First-principles data

With PBEsol, we obtain for the (10-10) surface of CoPt (P-3m1) (4.6 Å film) (remark: doubtful: the cells may differ in a second way, such as a distortion that only some of them made, so their differences needn't come from the stated change) a work function of 5.46 eV.